Simulation summary

compound & case & functional & remark & ²⁹Si a_iso [MHz] & anisotropic HF interaction constant b for ²⁹Si (defined by A∥ = a + 2b) [MHz] \\
\hline
diamond cubic Si & O–N defect pair (O_i–N_i), charge 0, spin 1/2, about Cs symmetry, nucleus: Si with 4 Si at 2.36 to 2.43 Å, 5.63 Å from the atom with the most spin & PBEsol on HSE06 geometries & this charge is never the stable one; the isotropic part lacks core polarization & -78.4 & -4.97 \\